Simulation summary

r2SCAN with HSE06 band edges + a polaron self-interaction correction gives Mg replacing Si in zirconium(IV) silicate (ZrSiO4) (I4_1/amd, no. 141) (remark: such peaks were too low in GaN) an emission peak if radiative (electron capture at charge -1) of 3.46 eV.